Calculated properties

TaW3C4 in Pmm2, substitutional boron on the carbon site (B_C) (next to 2 Ta and 4 W), 1 in 16
functional: r²SCAN+rVV10
remark: doubtful: it includes the strain energy of another functional's geometry
substitution energy E_sub: 1.21 eV

Re2Al in I4/mmm, substitutional titanium on the rhenium site (Ti_Re), 1 in 18
functional: revPBE
remark: doubtful: it includes the strain energy of another functional's geometry
substitution energy E_sub: -0.01 eV

Cd5S3SeTe in R3m, substitutional arsenic on the tellurium site (As_Te), 1 in 4
functional: PW91
remark: doubtful: it includes the strain energy of another functional's geometry
substitution energy E_sub: 0.84 eV

ordered Ga0.4Al0.6Sb in C2, substitutional cadmium on the gallium site (Cd_Ga), 1 in 6
functional: DFT (PBEsol)
remark: doubtful
substitution energy E_sub: 0.63 eV

t-Se, substitutional iodine (I_Se), 1 in 27
functional: PBE+D3(BJ)
substitution energy E_sub: 0.52 eV

CsCl-type NiAl, substitutional gallium on the aluminum site (Ga_Al), 1 in 16
functional: DFT (PBE)
substitution energy E_sub: 0.60 eV

Zr2AlN MAX phase, substitutional carbon on the nitrogen site (C_N), 1 in 8
functional: DFT (PBE)
substitution energy E_sub: 1.39 eV

InGaAl2O6 in R3, substitutional lead on the aluminum site (Pb_Al) (site 2 of 2), 1 in 8
functional: PBE+D3(BJ)
remark: doubtful: it includes the strain energy of another functional's geometry
substitution energy E_sub: 6.79 eV

rutile RuO2, substitutional chlorine on the oxygen site (Cl_O), 1 in 16
functional: DFT (PBEsol)
substitution energy E_sub: 2.46 eV

ordered Sn0.3125Ge0.0625Si0.625 in P2, substitutional magnesium on the tin site (Mg_Sn) (site 2 of 4), 1 in 10
functional: DFT (r2SCAN)
substitution energy E_sub: 1.11 eV

simple cubic Ge in Pm-3m, substitutional bismuth (Bi_Ge), 1 in 32
functional: DFT (PBEsol)
remark: doubtful: it includes the strain energy of another functional's geometry
substitution energy E_sub: 0.53 eV

Hf2SnSiO8 in I-4m2, substitutional bismuth on the tin site (Bi_Sn), 1 in 4
functional: SevenNet-l3i5 (machine-learned potential)
substitution energy E_sub: 2.75 eV

InScGa2O6 in R3, substitutional aluminum on the scandium site (Al_Sc), 1 in 4
functional: AM05
remark: doubtful: it includes the strain energy of another functional's geometry
substitution energy E_sub: 1.55 eV

Li2Ga2AlGe in P1, substitutional cadmium on the gallium site (Cd_Ga) (site 3 of 4), 1 in 8
functional: PET-OMAD-S (machine-learned potential)
substitution energy E_sub: 0.47 eV

HfTaSe2Te2 in Pm, substitutional sulfur on the selenium site (S_Se) (next to 2 Hf and 1 Ta), 1 in 8
functional: DFT-LDA
remark: doubtful: it includes the strain energy of another functional's geometry
substitution energy E_sub: -0.67 eV

ScAlTa2O8 in Imm2, substitutional nitrogen on the oxygen site (N_O) (site 1 of 4), 1 in 24
functional: DFT (PBE)
substitution energy E_sub: 5.22 eV

InGa3Se2S2 in P3m1, substitutional lead on the indium site (Pb_In), 1 in 4
functional: r²SCAN+rVV10
remark: doubtful: it includes the strain energy of another functional's geometry
substitution energy E_sub: 1.88 eV

WMoSi4 in P2, Ta substituting for W (site 2 of 3), 1 in 6
functional: WC
remark: doubtful: it includes the strain energy of another functional's geometry
substitution energy E_sub: -0.58 eV

InAlAsSb in R3m, Ga substituting for Al, 1 in 7
functional: WC
remark: doubtful: it includes the strain energy of another functional's geometry
substitution energy E_sub: 0.27 eV

Ti3CN2 in P-3m1, substitutional sulfur on the nitrogen site (S_N), 1 in 8
functional: DFT-LDA
remark: doubtful: it includes the strain energy of another functional's geometry
substitution energy E_sub: 2.85 eV

TlAlPAs in R3m, substitutional titanium on the thallium site (Ti_Tl) (next to 1 As and 3 P), 1 in 8
functional: DFT-LDA
remark: doubtful: it includes the strain energy of another functional's geometry
substitution energy E_sub: -1.02 eV

TiAl2 in I4_1/amd, substitutional molybdenum on the titanium site (Mo_Ti), 1 in 8
functional: DFT (PBEsol)
substitution energy E_sub: 0.83 eV

ordered WSe1.75Te0.25 in P3m1, substitutional antimony on the selenium site (Sb_Se) (site 2 of 7), 1 in 28
functional: DFT (r2SCAN)
remark: doubtful: it includes the strain energy of another functional's geometry
substitution energy E_sub: 2.28 eV

KAgGeF6 in F-43m, Al substituting for Ge, 1 in 4
functional: DFT (PBEsol)
remark: doubtful: it includes the strain energy of another functional's geometry
substitution energy E_sub: -2.67 eV

MgMnS3 in R-3, substitutional vanadium on the manganese site, 1 in 6
functional: DFT (PBEsol)
substitution energy E_sub: -0.56 eV

ZrPt3Si4 in Pm, substitutional niobium on the zirconium site (Nb_Zr), under -3% of biaxial strain in the (001) plane (on the ordered crystal's own axes), 1 in 4
functional: PET-MAD-S 1.6 (machine-learned potential)
substitution energy E_sub: -0.03 eV

ordered Hf0.25Zr0.75N in Pmmm, substitutional oxygen on the nitrogen site (O_N) (site 3 of 3), 1 in 16
functional: SevenNet-0 (machine-learned potential)
substitution energy E_sub: -1.22 eV

Ag6InSn in Pmm2, Hg substituting for In, 1 in 4
functional: DFT-LDA
remark: doubtful: it includes the strain energy of another functional's geometry
substitution energy E_sub: -0.16 eV

BiSbSeTe2, As substituting for Te (site 2 of 4) in a sheet, 1 in 8
functional: PET-OMat-S (machine-learned potential)
substitution energy E_sub: 0.91 eV

CdZnSeTe in R3m, As substituting for Se, 1 in 7
functional: DFT (PBE)
substitution energy E_sub: 1.91 eV

rhombohedral BiFeO3 in R3c, substitutional lead on the bismuth site (Pb_Bi), 1 in 6
functional: revPBE
remark: doubtful: it includes the strain energy of another functional's geometry
substitution energy E_sub: 0.69 eV

Zr2CN in R-3m, substitutional selenium on the nitrogen site (Se_N), 1 in 7
functional: DFT (r2SCAN)
substitution energy E_sub: 3.38 eV